Cu₆Hf₂TaAs₆ (space group P-31m), -1.5% biaxial strain in the (11-20) plane by PET-OMAD-S (machine-learned potential) => volume per atom 16 A^3/atom
In2GaAs3 (space group P-4m2) by PET-OMAD-S+D3(BJ) (machine-learned potential) => E_form -0.2 eV per atom
FeCo₂Ga₄ (space group I4/mmm), -1.2% biaxial strain in the (001) plane by PET-OMat-S (machine-learned potential) => volume per atom 13 A^3/atom
Ga₂PSb (space group Pmc2₁) by PET-MAD-S 1.6 (machine-learned potential) => E_form -0.3 eV per atom
B2 NiMn by LDA (VWN) => net spin moment 2.1 Bohr magnetons per atom
V5Al (space group C2/m) by rev-vdW-DF2 => calculated electronic band gap 0.0 eV
X2-Sc₂SiO₅, +1.5% biaxial strain in the (001) plane by rigid-ion Morse (force field) => elastic strain energy 4.539 meV atom⁻¹, ⟨σ∥⟩ (tension positive) 3.913 GPa
Pt₃Ge (space group P6₃/mmc) by MS-PBEl (remark: doubtful: it includes the strain energy of another functional's geometry) => E_form -0.1 eV per atom
RuCu₂O₅ (space group I4mm), -2.4% biaxial strain in the (001) plane by rev-vdW-DF2 => calculated electronic band gap 0.0 eV
Sr₂CuF₆ (space group Cmce), +1% uniaxial strain along [100], other dimensions held by hybrid DFT (HSE06) => net spin moment 0.1 Bohr magnetons per atom
Cu₅Zn₄Ga (space group P4/mmm) by DFT-PBEsol => lowest zone-centre optic mode frequency (negative when imaginary) 65.32 cm-1
Co₉B₂Ge₄ (space group I-42m), +1.5% uniaxial strain along [001] by DFT (r2SCAN) => unit cell dimension a 8.632 Å, lattice parameter c 4.330 Å, ρ_calc 8.672 g/cm^3, mean nearest-neighbour distance 2.171 Å, shortest B–X distance (X in the first shell) 2.116 Å, longest B–neighbour distance in the first coordination sphere 2.165 Å
Pt₄CoNi₅ (space group P4/mmm) by PBEsol+SOC => electronic density of states near the Fermi level (within about 0.2 eV) 1.489 states/eV per atom, maximum local spin moment 1.802 Bohr magnetons, maximum absolute site-resolved orbital moment m_orb 0.074 Bohr magnetons
TaAg8 (space group I4/mmm), at 8 GPa by DFT-PBEsol => calculated electronic band gap 0.0 eV
CaGaIn (space group P63/mmc) by DFT-PBEsol => ρ_calc 5.312 g/cm^3, mean nearest-neighbour distance 2.883 Å, unit cell dimension a 4.692 Å, lattice parameter c 14.73 Å, mean distance d_avg of the 3 nearest atoms from the In site 2.718 Å
ZrFeBC (space group P4/nmm) by LDA+SOC (remark: not the ground state) => electronic density of states near the Fermi level (within about 0.2 eV) 0.432 states/eV per atom, maximum local spin moment 1.292 Bohr magnetons, maximum absolute site-resolved orbital moment m_orb 0.048 Bohr magnetons
AuAgPd₂In (space group R3m) by MACE-MPA-0 (machine-learned potential) => lowest zone-centre optic mode frequency (negative when imaginary) 44.29 cm-1
GaB4P4Sb (space group Imm2) by DFT (r2SCAN) => volume per atom 14 A^3/atom
Mg2Hf2SbAs (space group Cmcm), +1% biaxial strain in the (001) plane by DFT-PBEsol => volume per atom 21 A^3/atom
Cs2TlAlCl6 (space group Fm-3m), +1.5% biaxial strain in the (111) plane by DFT (r2SCAN) (remark: doubtful) => electron band mass 0.46 m₀
LaZrCo2Ge2 (space group P-3m1) by hybrid DFT (HSE06) => electronic density of states near the Fermi level (within about 0.2 eV) 0.349 states/eV per atom
LaRuVSi₂ (space group I-4m2) by PET-OMat-S (machine-learned potential) => volume per atom 18 A^3/atom
VTaSiC₃ (space group P3m1), -0.5% uniaxial strain along [1-100] by DFT-PBEsol => volume per atom 12 A^3/atom
Ti6VAl5 (space group P2/m) by DFT (r2SCAN) => E_form -0.4 eV per atom
SrAuIn3 (space group I4mm) by DFT-PBEsol => electronic density of states near the Fermi level (within about 0.2 eV) 0.391 states/eV per atom
LiNb3O8 (space group P21/c) by DFT (r2SCAN) (remark: without LO-TO splitting) => highest Γ-point phonon frequency 902 cm-1
Mg₂CdZnTe₄ (space group Cm), -1% uniaxial strain along [001] by hybrid DFT (HSE06) => unit cell dimension a 16.78 Å, b-axis length 4.541 Å, lattice parameter c 7.765 Å, ρ_calc 4.667 g/cm^3, mean nearest-neighbour distance 2.733 Å, shortest Te–X distance (X in the first shell) 2.678 Å
InGaSe2 (space group Fd-3m) by rSCAN => electronic density of states near the Fermi level (within about 0.4 eV) 0.284 states/eV per atom
FeF₂ (space group I4/mmm) by HISS (remark: doubtful) => calculated electronic band gap 5.3 eV
Sc₃Au₂Ag (space group P4/mmm) by hybrid DFT (HSE06) => calculated electronic band gap 0.0 eV
Au₂Cu₃NiBi₂ (space group Amm2) by MACE-MPA-0 (machine-learned potential) => lowest zone-centre optic mode frequency (negative when imaginary) 22.35 cm-1
HfO₃ (space group Cmcm), +1% biaxial strain in the (010) plane by DD-RSH-CAM => calculated smallest direct gap 7.259 eV, median of the energy distribution of optical transitions 14.24 eV